Calculated properties

We ran DFT (PBEsol) on Cs2MoOF5 in #107 and found that its maximum local spin moment is 0.414 μB. We ran DFT (PBEsol) on the (001) surface plane of LiCaAs in #62 (7.8 Å slab) and found that its ionization potential is 2.70 eV. We ran DFT (PBEsol) on BaSrLa2Al4O12 in I4/mmm and found that its formation enthalpy is -3.09 eV atom⁻¹. We ran vdW-DF-cx on N substituting for O (site 1 of 4) in Zn2Si3O8 in C2/m (1 in 24) and found that its net spin magnetisation per cell is 1 μB and its maximum local spin moment is 0.794 μB. We ran r2SCAN meta-GGA on Mo2GaC in #160 and found that its formation enthalpy is -0.15 eV atom⁻¹. We ran rev-vdW-DF2 on a vanadium-for-titanium substitution in MoSi2-type Ti2Pd in #139 (V doping level: 25%) and found that its D(E) averaged from about 0.4 eV below to about 0.4 eV above E_F is 1.060 states/eV per atom. We ran HSE06+D3(BJ) on TaHf2S4TeSe in Cm and found that its formation enthalpy is -1.29 eV atom⁻¹. We ran HSE06 hybrid DFT on the neutral point defect V_{S} in Al2S3 in #148 (Al-rich environment, 70 atoms per supercell) (remark: doubtful: it includes the strain energy of another functional's geometry) and found that its E_form is 2.12 eV. When PtNb2Te6 in #12 is calculated with BEEF-vdW, the formation enthalpy is -0.38 eV atom⁻¹. We ran optB88-vdW on the point defect Sn_{In} (site 5 of 5) in In5Al2N3As4 in #160 (1 in every 15 substituted) and found that its D(E) averaged from about 0.4 eV below to about 0.4 eV above E_F is 0.077 states/eV per atom. We ran DFT (PBEsol) on the (010) surface plane of AgHg2InS4 in #8 (4.1 Å slab) and found that its EA is 4.06 eV. When the (101) surface plane of MgSc4Ag in #123 (12.6 Å slab) is calculated with DFT (PBEsol), the theoretical band gap is 0.00 eV. We ran r2SCAN meta-GGA on the (001) surface plane of Au6Ag5In in #71 (6.1 Å slab) and found that its E_vac − E_F is 4.68 eV. When the (100) surface plane of BaAsF in #63 (8.9 Å slab) is calculated with MS-PBEl (remark: doubtful), the D(E) averaged from about 0.2 eV below to about 0.2 eV above E_F is 0.241 states/eV per atom. When the point defect Ti_{Zr} (next to 1 B and 5 N) in Zr5BN4 in #87 (1 in every 15 substituted) is calculated with DFT (PBEsol), the D(E) averaged from about 0.4 eV below to about 0.4 eV above E_F is 0.291 states/eV per atom. When the neutral point defect V_{S} in KAlS2 in #15 (supercell size: 32 atoms, reference: pure elements) is calculated with vdW-DF2 (remark: doubtful: it includes the strain energy of another functional's geometry), the E_form is 3.43 eV. When zircon-type DyVO4 is calculated with PBEsol+U, the total magnetic moment per atom is 0.83 Bohr magnetons per atom. We ran DFT (PBEsol) on the point defect Mn_{Pb} (3-fold site) in Pb3O4 in #135 (1 in every 12 substituted) and found that its substitution energy E_sub is -0.04 eV. We ran HSE06 hybrid DFT on the point defect Au_{Mg} in ordered Mg0.25Hg0.75S in #215 (1 in every 4 substituted) and found that its theoretical largest energy gap near the Fermi level is 0.766 eV and its theoretical highest occupied to lowest unoccupied eigenvalue gap is 0.000 eV. We ran r2SCAN meta-GGA on the point defect Sb_{Au} in Nb3Au2 in #139 (1 in every 10 substituted) and found that its substitution energy E_sub is 0.56 eV. When the (001) surface plane of Nb2Ru in #139 (9.6 Å slab) is calculated with optB88-vdW, the theoretical band gap is 0.00 eV. When the point defect Cd_{Al} (site 6 of 7) in Al7P5As2 in #8 (1 in every 21 substituted) is calculated with DFT-LDA (remark: doubtful: it includes the strain energy of another functional's geometry), the substitution energy E_sub is 2.06 eV. When IrAl3 in #62 is calculated with rMS-RPBEl, the theoretical band gap is 0.00 eV. We ran r2SCAN+rVV10 on W substituting for In in chalcopyrite CuInSe2 in I-42d (1 in 10) and found that its substitution energy E_sub is 3.33 eV. When the (101) surface plane of Mg5PdAg4 in #123 (12.7 Å slab) is calculated with HSE06 hybrid DFT, the E_vac − E_F is 3.67 eV. When PdPtSi2 in #31 is calculated with MACE-MPA-0 (machine-learned potential), the atomic volume is 15.0 Å3/atom. We ran r2SCAN meta-GGA on the neutral point defect V_{Ge} (site 2 of 7) in Sn3Ge7Si2 in #8 (36-atom simulation cell) and found that its D(E) averaged from about 0.4 eV below to about 0.4 eV above E_F is 0.168 states/eV per atom. When HfZrSnS2Te3Se in #8 is calculated with rVV10, the theoretical band gap is 0.00 eV. When the point defect As_{Ge} (6-fold site) in CuMn2Ge2 in #13 (1 in every 12 substituted) is calculated with BEEF-vdW (remark: doubtful: it includes the strain energy of another functional's geometry), the substitution energy E_sub is 0.07 eV. When the neutral point defect Au_{i} in YAu2Al3 in #191 (supercell size: 54 atoms, reference: pure elements) is calculated with r2SCAN+SOC, the E_form is -0.11 eV. We ran HISS on the (001) surface of lacunar spinel V4GeSe8 in F-43m (5.0 Å film) and found that its total magnetic moment per atom is 0.62 Bohr magnetons per atom. When the (100) surface of Zn3Sb2 in P-1 (16.9 Å film) is calculated with DFT (PBEsol), the E_surf is 0.36 J m-2.